First-principles data

Q: What does rev-vdW-DF2 give for the (100) surface of Hf3Zr2Ti2N7 in C2/m (9.8 Å film)?
A: The work function is 3.08 eV.

Q: What does r2SCAN meta-GGA give for La2Mn4RhB4 in Fmmm?
A: The electronic DOS in a window of about ±0.4 eV centered on the Fermi energy is 0.511 states/eV per atom, the electron spin polarization in an energy window around E$_{F}$ is -45.08 %, the maximum local spin moment is 2.528 μB and the formation energy referenced to the Fmmm phases of La$_{2}$Mn$_{5}$B$_{4}$ and La$_{2}$Rh$_{5}$B$_{4}$ is -7.773 meV per atom.